Crystal, Space group, Functional, Density [g cm⁻³], Energy relative to competing phases [meV per atom], Crystal binding energy relative to isolated atoms [eV/atom]
orthorhombic InN4PZn2, "Pmn2_1, #31", r2SCAN, 6.00, -23, 3.94